Simulation summary

[r2SCAN meta-GGA] rhombohedral ordered Sn₀.₂₅Ge₀.₇₅ [R3m], +1.5% biaxial strain in the (0001) plane, other dimensions held: average DOS within approximately ±0.2 eV of the Fermi level = 0.049 states/eV per atom, strain energy Es = 4.781 meV atom⁻¹, mean in-plane normal stress in the tension-positive convention = 2.127 GPa
[PBE0] chalcopyrite CdGeP₂, -0.5% biaxial strain in the (001) plane: theoretical VBM–CBM gap = 2.39 eV; vs experimental value: unstrained CdGeP2 (I-42d): band gap = 1.8 eV (0 K)